Relaxed structures from a DFT study of these cases:
- (cyclopentadienyl)tris(dimethylamido)hafnium adsorbed on a full inhibitor layer of 1-octanethiol (bound by OctSH → C8H17S* + ½ H2; 6.1 per nm²) on bare W(110)
- the reaction [C8H17S]* + HfCp(NMe2)3 → NMe2* + [C8H17S]Hf(C5H5)(NMe2)2 (HfCp(NMe2)3 = (cyclopentadienyl)tris(dimethylamido)hafnium) at a full inhibitor layer of 1-octanethiol (bound by OctSH → C8H17S* + ½ H2; 6.1 per nm²) on bare W(110)
- the reaction HfCp(NMe2)3 → Hf(C5H5)(NMe2)2* + NMe2* (HfCp(NMe2)3 = (cyclopentadienyl)tris(dimethylamido)hafnium) at a full inhibitor layer of 1-octanethiol (bound by OctSH → C8H17S* + ½ H2; 6.1 per nm²) on bare W(110)
- the reaction HfCp(NMe2)3 → C11H22HfN3* + H* (by C-H scission; HfCp(NMe2)3 = (cyclopentadienyl)tris(dimethylamido)hafnium) at a full inhibitor layer of 1-octanethiol (bound by OctSH → C8H17S* + ½ H2; 6.1 per nm²) on bare W(110)
- (cyclopentadienyl)tris(dimethylamido)hafnium adsorbed on a full inhibitor layer of 1-octanethiol (bound by OctSH → C8H17S* + ½ H2; 6.1 per nm²), less one molecule per cell, on bare W(110)
- the reaction HfCp(NMe2)3 → C11H22HfN3* + H* (by C-H scission; HfCp(NMe2)3 = (cyclopentadienyl)tris(dimethylamido)hafnium) at a full inhibitor layer of 1-octanethiol (bound by OctSH → C8H17S* + ½ H2; 6.1 per nm²), less one molecule per cell, on bare W(110)
- the reaction [C8H17S]* + HfCp(NMe2)3 → NMe2* + [C8H17S]Hf(C5H5)(NMe2)2 (HfCp(NMe2)3 = (cyclopentadienyl)tris(dimethylamido)hafnium) at a full inhibitor layer of 1-octanethiol (bound by OctSH → C8H17S* + ½ H2; 6.1 per nm²), less one molecule per cell, on bare W(110)
- the reaction HfCp(NMe2)3 → Hf(C5H5)(NMe2)2* + NMe2* (HfCp(NMe2)3 = (cyclopentadienyl)tris(dimethylamido)hafnium) at a full inhibitor layer of 1-octanethiol (bound by OctSH → C8H17S* + ½ H2; 6.1 per nm²), less one molecule per cell, on bare W(110)

They can include metastable forms and reference structures, such as a clean host or a free molecule. Learned potentials proposed many of the starting structures, and made any amorphous part.

A slab (C75H159HfN3S8W84), relaxed in r2SCAN+rVV10 with the first 42 atoms held:
330
Lattice="12.9382 0 0 -5.9863 11.47 0 0 0 40" pbc="T T F"
W 3.862 0.273 6
W 11.586 0.819 6
W 6.373 1.365 6
W 1.159 1.912 6
W 8.883 2.458 6
W 3.669 3.004 6
W -1.545 3.55 6
W 6.179 4.096 6
W 0.965 4.643 6
W 8.69 5.189 6
W 3.476 5.735 6
W -1.738 6.281 6
W 5.986 6.827 6
W 0.772 7.374 6
W 8.497 7.92 6
W 3.283 8.466 6
W -1.931 9.012 6
W 5.793 9.558 6
W 0.579 10.104 6
W -4.635 10.651 6
W 3.09 11.197 6
W 0 0 8.235
W 7.724 0.546 8.235
W 2.51 1.092 8.235
W 10.235 1.639 8.235
W 5.021 2.185 8.235
W -0.193 2.731 8.235
W 7.531 3.277 8.235
W 2.317 3.823 8.235
W 10.042 4.37 8.235
W 4.828 4.916 8.235
W -0.386 5.462 8.235
W 7.338 6.008 8.235
W 2.124 6.554 8.235
W -3.09 7.101 8.235
W 4.635 7.647 8.235
W -0.579 8.193 8.235
W 7.145 8.739 8.235
W 1.931 9.285 8.235
W -3.283 9.832 8.235
W 4.441 10.378 8.235
W -0.772 10.924 8.235
W 1.151 1.924 10.449
W 3.866 0.276 10.466
W 11.594 0.808 10.451
W 6.383 1.371 10.495
W 8.887 2.466 10.482
W 3.677 3.001 10.454
W -1.558 3.54 10.489
W 6.166 4.096 10.453
W 0.967 4.651 10.467
W 8.691 5.183 10.495
W 3.473 5.745 10.454
W -1.732 6.293 10.474
W 5.991 6.829 10.456
W 0.783 7.378 10.469
W 8.497 7.916 10.483
W 3.286 8.47 10.47
W -1.928 8.998 10.497
W 5.789 9.564 10.461
W 0.574 10.107 10.457
W -4.619 10.65 10.46
W 3.089 11.207 10.494
W 0.011 0.018 12.637
W 7.685 0.48 12.618
W 2.514 1.11 12.648
W -0.182 2.729 12.614
W 2.337 3.83 12.639
W 10.092 4.458 12.641
W 4.822 4.932 12.642
W 7.319 6.003 12.613
W 2.136 6.553 12.627
W -3.298 9.863 12.628
W 4.435 10.386 12.646
W 5.025 2.174 12.652
W -0.345 5.46 12.664
W 4.634 7.653 12.651
W -0.554 8.183 12.667
W 7.146 8.761 12.651
W 1.945 9.3 12.682
W -0.765 10.951 12.672
W 10.26 1.635 12.757
W 7.51 3.298 12.758
W -3.091 7.127 12.801
S 9.229 3.033 14.43
S 11.403 0.218 14.521
S 5.72 3.651 14.512
S 0.752 4.1 14.484
S 7.897 7.392 14.514
S 3.027 7.974 14.484
S -2.542 11.348 14.502
S -1.787 8.024 14.725
H 0.699 2.01 15.694
H -0.852 5.998 15.749
H 2.943 5.934 15.772
H 5.247 9.612 15.755
H 3.956 2.72 15.855
H -0.792 2.947 15.947
C 0.301 2.999 15.939
H 6.02 6.71 15.853
H 1.403 6.823 15.863
C 2.489 6.915 15.943
H -4.489 11.048 15.853
C 5.031 2.806 16.038
C 7.099 6.682 16.036
H -3.411 9.633 15.984
H 3.794 10.611 15.963
C 4.887 10.621 15.977
C -3.457 10.723 16.018
H 5.462 1.801 16.058
H 7.416 5.637 16.081
H -2.564 6.244 16.126
C -1.592 6.743 16.051
H 9.429 1.491 16.224
H 7.827 2.252 16.185
C 8.901 2.444 16.164
C 0.863 3.562 17.228
H 1.959 3.594 17.165
H 10.4 3.617 17.173
H 8.805 4.344 17.177
H 4.894 4.602 17.208
C 2.928 7.542 17.249
H 4.014 7.696 17.23
H 7.177 8.502 17.178
H 6.546 11.103 17.248
H 11.218 0.781 17.335
H 3.044 0.9 17.298
C 9.333 3.388 17.265
C 5.364 3.613 17.278
H 6.445 3.796 17.314
H 0.537 4.603 17.34
C -1.235 7.474 17.335
C 7.525 7.465 17.264
H 8.621 7.516 17.298
H -0.191 7.809 17.292
H 2.478 8.538 17.344
H -1.769 11.063 17.293
C 5.453 11.179 17.268
C -2.845 11.277 17.286
H -1.833 8.392 17.393
H 0.802 1.732 18.376
H 3.022 5.705 18.381
H -0.661 2.689 18.472
C 0.435 2.763 18.456
H 1.472 6.515 18.463
C 2.554 6.696 18.464
H 5.915 6.81 18.545
H 5.149 9.406 18.462
H -3.358 9.601 18.538
H 3.805 10.529 18.491
C 4.902 10.475 18.504
C -3.482 10.691 18.543
H -4.565 10.865 18.524
H 5.372 1.91 18.595
C 9.045 2.748 18.622
H 3.849 2.77 18.558
C 4.936 2.917 18.565
H -0.898 5.738 18.59
H 7.335 5.792 18.597
H -2.532 6.365 18.641
C -1.477 6.67 18.605
C 7.012 6.84 18.555
H 9.561 1.781 18.675
H 7.974 2.516 18.689
H 11.204 0.678 19.818
H 2.914 0.882 19.846
C 0.909 3.384 19.764
H 2.006 3.435 19.771
C 9.451 3.595 19.82
C 5.338 3.682 19.819
H 10.523 3.825 19.765
H 6.421 3.862 19.803
H 0.566 4.425 19.811
H 8.935 4.564 19.782
H 4.874 4.677 19.808
C 2.959 7.345 19.781
H 4.044 7.51 19.785
C 7.497 7.561 19.806
H 8.594 7.609 19.793
H -0.069 7.737 19.835
H 2.507 8.344 19.847
H -1.677 8.426 19.826
H 7.153 8.604 19.79
H 6.517 10.982 19.832
H -1.809 11.139 19.823
C 5.424 11.07 19.803
C -2.9 11.268 19.827
C -1.134 7.472 19.854
H 3.012 5.531 20.943
H 0.779 1.604 20.976
H -0.671 2.585 20.985
C 0.425 2.643 21.004
H 1.481 6.375 21.009
C 2.567 6.533 21.008
H 5.043 9.35 21.043
C 4.831 10.427 21.049
H 3.736 10.517 21.019
H 5.435 1.964 21.113
H 3.886 2.775 21.121
C 9.139 2.901 21.139
C 4.968 2.958 21.107
H 7.393 5.847 21.097
H 5.941 6.819 21.095
C 7.037 6.886 21.09
H -3.275 9.564 21.087
C -3.477 10.642 21.089
H -4.571 10.736 21.075
H 9.647 1.927 21.161
H 8.065 2.676 21.184
H -0.945 5.779 21.171
H -2.53 6.52 21.184
C -1.457 6.751 21.153
H 11.159 0.65 22.332
C 0.868 3.3 22.305
H 1.965 3.359 22.33
H 10.615 3.917 22.335
H 0.518 4.34 22.323
C 2.984 7.185 22.319
H 4.072 7.328 22.324
C 5.353 11.038 22.342
H 2.822 0.865 22.378
C 5.363 3.713 22.369
C 9.539 3.701 22.37
H 6.445 3.899 22.362
H 4.894 4.706 22.359
H 9.04 4.679 22.352
C -1.072 7.547 22.392
C 7.505 7.584 22.359
H 8.601 7.66 22.353
H 0.006 7.754 22.372
H 2.554 8.194 22.38
H -1.565 8.528 22.365
H 7.135 8.618 22.368
H 6.444 10.925 22.383
H -1.842 11.188 22.384
C -2.939 11.261 22.371
H 0.721 1.54 23.533
H -0.723 2.526 23.521
H 2.978 5.367 23.467
C 2.575 6.384 23.547
C 0.372 2.58 23.552
H 3.906 2.765 23.628
H 7.441 5.846 23.619
H 1.485 6.268 23.553
H 5.961 6.769 23.607
C 7.053 6.871 23.626
H 4.908 9.355 23.607
H -3.25 9.551 23.634
C 4.736 10.438 23.598
C -3.5 10.619 23.633
H 3.646 10.568 23.559
H -4.595 10.663 23.603
H 5.481 2.007 23.68
H 9.694 2.001 23.666
H 8.13 2.781 23.712
C 4.981 2.983 23.65
C 9.207 2.985 23.672
H -0.961 5.846 23.699
H -2.508 6.658 23.721
C -1.427 6.84 23.693
C 0.815 3.249 24.846
H 11.12 0.671 24.879
H 1.906 3.301 24.911
C 5.315 3.769 24.911
C 9.632 3.763 24.91
H 10.711 3.938 24.914
H 0.438 4.274 24.909
H 4.817 4.742 24.91
H 9.141 4.739 24.948
C 3.031 7.015 24.853
H 4.121 7.097 24.897
C -0.998 7.617 24.929
C 7.479 7.575 24.907
H 0.085 7.772 24.933
H 7.079 8.592 24.946
C 5.282 11.057 24.877
C -2.99 11.272 24.908
H 2.694 0.851 24.96
H 6.391 3.951 24.987
H 8.568 7.649 24.974
H 2.631 8.027 24.96
H -1.468 8.605 24.955
H 6.358 10.885 24.972
H -1.898 11.247 24.955
H 1.65 9.916 25.485
H 8.819 0.844 25.564
H 0.454 2.707 25.723
H 2.704 6.434 25.718
H 5.007 3.229 25.808
H 9.38 3.228 25.828
H 7.125 7.043 25.793
H 4.793 10.654 25.767
H -3.373 10.771 25.801
H -1.263 7.094 25.851
C 1.294 10.777 26.033
C 7.902 0.576 26.065
C 0.129 10.836 26.838
C 7.131 1.416 26.902
H -0.557 10.023 27.023
H 7.343 2.448 27.143
H 1.185 8.268 27.107
H 11.276 1.332 27.191
C 6.022 0.669 27.372
H 5.886 10.484 27.844
H 9.829 2.067 27.904
H 5.253 1.032 28.037
C 10.633 1.348 28.085
H 2.24 7.216 28.057
C 1.472 8.001 28.123
N 10.102 0.038 28.397
Hf 2.111 11.142 28.438
H 0.597 7.549 28.617
C 5.182 10.572 28.686
H 11.24 1.744 28.914
N 1.959 9.149 28.854
H 4.777 9.58 28.89
H 5.768 10.891 29.561
N 7.607 0.526 30.229
H 3.169 7.995 30.156
C 2.363 8.742 30.194
H -0.281 11.096 30.183
H 9.406 1.51 30.649
H 1.525 8.289 30.744
C 6.287 0.328 30.788
H 2.721 9.597 30.772
H 5.716 1.269 30.852
C 8.406 1.391 31.066
H 7.957 2.391 31.171
H 0.354 11.381 31.805
H 8.51 0.981 32.083

A slab (C75H159HfN3S8W84), relaxed in r2SCAN+rVV10 with the first 42 atoms held:
330
Lattice="12.9382 0 0 -5.9863 11.47 0 0 0 40" pbc="T T F"
W 3.862 0.273 6
W 11.586 0.819 6
W 6.373 1.365 6
W 1.159 1.912 6
W 8.883 2.458 6
W 3.669 3.004 6
W -1.545 3.55 6
W 6.179 4.096 6
W 0.965 4.643 6
W 8.69 5.189 6
W 3.476 5.735 6
W -1.738 6.281 6
W 5.986 6.827 6
W 0.772 7.374 6
W 8.497 7.92 6
W 3.283 8.466 6
W -1.931 9.012 6
W 5.793 9.558 6
W 0.579 10.104 6
W -4.635 10.651 6
W 3.09 11.197 6
W 0 0 8.235
W 7.724 0.546 8.235
W 2.51 1.092 8.235
W 10.235 1.639 8.235
W 5.021 2.185 8.235
W -0.193 2.731 8.235
W 7.531 3.277 8.235
W 2.317 3.823 8.235
W 10.042 4.37 8.235
W 4.828 4.916 8.235
W -0.386 5.462 8.235
W 7.338 6.008 8.235
W 2.124 6.554 8.235
W -3.09 7.101 8.235
W 4.635 7.647 8.235
W -0.579 8.193 8.235
W 7.145 8.739 8.235
W 1.931 9.285 8.235
W -3.283 9.832 8.235
W 4.441 10.378 8.235
W -0.772 10.924 8.235
W 3.866 0.27 10.464
W 11.585 0.82 10.472
W 6.385 1.37 10.485
W 1.154 1.92 10.452
W 8.89 2.477 10.472
W 3.679 3.007 10.455
W -1.54 3.55 10.464
W 6.181 4.092 10.489
W 0.969 4.648 10.472
W 8.692 5.175 10.493
W 3.479 5.745 10.463
W -1.742 6.29 10.475
W 5.996 6.827 10.462
W 0.783 7.377 10.47
W 8.492 7.918 10.472
W 3.284 8.47 10.471
W -1.929 9.003 10.488
W 5.788 9.571 10.463
W 0.569 10.104 10.454
W -4.622 10.652 10.459
W 3.077 11.202 10.48
W 7.711 0.536 12.61
W 5.017 2.161 12.629
W -0.192 2.725 12.631
W 2.332 3.832 12.633
W -0.361 5.452 12.645
W 7.329 6.036 12.638
W 2.134 6.565 12.64
W 4.63 7.662 12.644
W -3.296 9.845 12.629
W 4.438 10.389 12.647
W 0.009 0.015 12.652
W 2.513 1.105 12.654
W 10.251 1.639 12.655
W 10.061 4.371 12.674
W 4.827 4.933 12.67
W -3.076 7.112 12.715
W -0.561 8.179 12.672
W 7.156 8.762 12.658
W 1.929 9.311 12.67
W -0.762 10.946 12.666
W 7.531 3.291 12.795
S 11.347 0.331 14.487
S 5.617 3.546 14.517
S 0.741 4.138 14.47
S 3.032 8.033 14.471
S -2.56 11.316 14.504
S 7.741 7.446 14.612
S 8.815 4.203 14.737
S -1.855 7.976 14.702
H 9.71 2.14 15.706
H -0.991 5.925 15.724
H 0.678 2.117 15.783
H 1.427 6.829 15.829
H 5.648 7.179 15.818
H 5.234 9.793 15.824
H 3.824 2.663 15.852
H 3.056 6.109 15.91
H -3.522 9.6 15.929
H -4.509 11.082 15.861
H 7.98 2.356 16.014
C 4.898 2.747 16.04
C 8.951 2.862 16.015
H -0.795 3.094 16.014
C 0.298 3.124 15.984
C -1.713 6.687 16.026
C 6.684 6.907 16.042
C 2.49 7.044 15.97
C -3.499 10.689 16.006
H 3.774 10.799 16.003
C 4.868 10.808 16.003
H 5.328 1.742 16.074
H 6.769 5.818 16.073
H -2.703 6.222 16.073
H 1.984 3.808 17.13
C 0.894 3.74 17.234
H 4.754 4.545 17.212
C 2.765 7.814 17.246
H 6.536 11.405 17.219
H 3.13 0.783 17.327
H 11.145 1.013 17.312
C 5.228 3.557 17.279
H 6.309 3.741 17.313
H 0.534 4.77 17.333
C -1.363 7.375 17.337
H 8.321 7.416 17.32
C 7.231 7.549 17.304
H -0.304 7.662 17.34
H 3.808 8.153 17.25
H 7.064 8.634 17.274
H 2.147 8.72 17.267
H -1.79 10.859 17.286
C -2.846 11.158 17.287
C 5.441 11.425 17.264
C 9.242 3.509 17.358
H 10.299 3.802 17.407
H 8.676 4.448 17.432
H -1.924 8.315 17.402
H 0.982 1.949 18.439
H 9.405 1.675 18.499
H 7.815 2.405 18.53
H 3.711 2.698 18.55
H -0.548 2.799 18.529
C 0.539 2.953 18.494
H -1.163 5.575 18.529
H 3.148 6.083 18.467
H 1.474 6.597 18.477
C 2.504 6.974 18.492
H -3.505 9.499 18.499
H 5.283 9.664 18.499
C -3.528 10.595 18.531
H 3.862 10.687 18.532
C 4.96 10.712 18.526
H -4.59 10.87 18.525
H 5.244 1.851 18.593
C 8.887 2.639 18.557
C 4.798 2.854 18.562
H 6.834 5.875 18.588
H -2.76 6.289 18.558
C -1.69 6.537 18.568
C 6.651 6.957 18.582
H 5.559 7.077 18.595
H 2.063 3.836 19.745
H 11.135 0.948 19.824
C 0.982 3.646 19.777
C 5.185 3.618 19.822
H 6.268 3.796 19.818
H 0.511 4.636 19.826
H 4.721 4.614 19.805
H 8.345 7.481 19.797
C 7.251 7.575 19.839
C 2.746 7.738 19.787
H 3.764 8.147 19.785
H 2.074 8.606 19.829
H -1.813 10.841 19.808
C -2.884 11.087 19.821
C 5.458 11.365 19.809
H 6.556 11.382 19.81
H 3.049 0.713 19.855
C 9.23 3.33 19.868
H 10.313 3.515 19.908
H 8.763 4.325 19.883
C -1.349 7.256 19.867
H -0.271 7.461 19.9
H -1.839 8.239 19.872
H 7.047 8.654 19.853
H 1.147 1.89 21.017
H -0.44 2.629 21.029
C 0.633 2.862 21.035
H 3.234 6.02 20.983
H 1.54 6.453 21.025
C 2.551 6.879 21.028
H 9.236 1.551 21.082
H 5.257 1.9 21.12
H 7.716 2.421 21.101
C 8.805 2.56 21.109
H 3.712 2.72 21.107
C 4.795 2.896 21.106
H -1.307 5.487 21.097
H 6.987 5.865 21.112
H -2.844 6.322 21.103
C -1.758 6.488 21.117
C 6.741 6.935 21.122
H 5.643 6.986 21.144
H -3.457 9.419 21.058
H 5.288 9.628 21.071
C -3.518 10.515 21.08
H 3.861 10.64 21.059
H -4.59 10.75 21.088
C 4.959 10.675 21.072
C 0.975 3.596 22.325
H 2.04 3.864 22.328
H 4.733 4.657 22.34
C 2.776 7.631 22.332
H 3.789 8.052 22.343
H 3.04 0.66 22.383
H 11.09 0.929 22.351
C 9.223 3.256 22.396
H 10.316 3.379 22.402
C 5.181 3.655 22.368
H 6.266 3.819 22.38
H 8.813 4.275 22.411
H 0.432 4.55 22.352
C -1.369 7.195 22.407
H -0.28 7.338 22.428
H 8.396 7.525 22.366
C 7.299 7.567 22.39
H -1.802 8.204 22.415
H 2.094 8.491 22.383
H 7.045 8.635 22.413
H -1.807 10.801 22.358
C -2.881 11.034 22.362
C 5.429 11.351 22.353
H 6.526 11.385 22.369
H 3.248 5.891 23.498
H 9.172 1.491 23.618
H 1.195 1.845 23.554
H -0.417 2.522 23.557
C 0.645 2.795 23.578
H 3.681 2.765 23.621
H -1.389 5.436 23.643
H 7.094 5.836 23.641
H -2.893 6.324 23.649
H 1.562 6.344 23.555
C 2.578 6.756 23.562
H 5.697 6.886 23.647
H -3.447 9.374 23.602
H 5.266 9.629 23.631
C -3.514 10.467 23.625
H 3.831 10.626 23.593
H -4.587 10.697 23.624
C 4.928 10.673 23.622
H 5.228 1.956 23.693
H 7.702 2.436 23.67
C 8.796 2.52 23.656
C 4.761 2.948 23.651
C -1.803 6.451 23.664
C 6.794 6.891 23.658
H 11.04 0.944 24.913
C 9.286 3.201 24.926
H 10.375 3.311 24.913
C 0.955 3.536 24.872
C 5.108 3.736 24.908
H 2.013 3.808 24.928
H 0.377 4.462 24.943
H 4.636 4.722 24.9
C -1.381 7.157 24.945
C 2.82 7.503 24.864
C 7.293 7.544 24.94
H 3.849 7.869 24.923
H 2.158 8.37 24.934
H -1.802 10.767 24.926
C -2.871 10.996 24.899
C 5.388 11.374 24.894
H 3.016 0.613 24.97
H 6.188 3.897 24.99
H 8.864 4.207 25.021
H -0.292 7.257 24.995
H 8.385 7.523 24.996
H -1.8 8.166 24.997
H 6.985 8.593 24.995
H 6.48 11.382 24.963
H 2.155 10.828 25.41
H 0.718 2.927 25.747
H 2.64 6.871 25.737
H 6.871 1.69 25.76
H 9.021 2.633 25.82
H 4.779 3.216 25.81
H -1.708 6.613 25.834
H 6.904 7.035 25.825
H -3.324 10.56 25.793
H 5 10.888 25.791
C 1.304 10.994 26.056
C 6.62 0.755 26.236
H 3.362 9.341 26.835
C 0.669 10.026 26.877
H 0.952 8.988 26.972
C 5.589 0.555 27.182
H 4.896 1.302 27.543
H 8.009 3.942 27.469
C -0.379 10.662 27.571
H 10.308 3.081 27.717
H 4.917 9.457 27.667
C 3.83 9.367 27.816
H 6.679 3.074 28.257
C 7.74 3.329 28.343
H 3.659 8.393 28.302
H -1.045 10.201 28.284
N 8.557 2.137 28.442
Hf 7.724 0.276 28.467
H 10.57 1.567 28.599
C 9.961 2.472 28.565
N 3.316 10.457 28.614
H 7.85 3.967 29.232
H 10.156 3.053 29.48
H 5.106 10.701 29.718
C 4.033 10.524 29.88
H 0.616 9.633 30.223
N 6.95 0.234 30.36
H 3.937 9.587 30.449
H 3.651 11.333 30.507
H 7.21 2.246 30.882
C 0.431 10.472 30.901
H -0.656 10.527 31.078
C 6.787 1.327 31.29
H 5.727 1.514 31.525
H 0.903 10.221 31.863
H 7.292 1.12 32.247
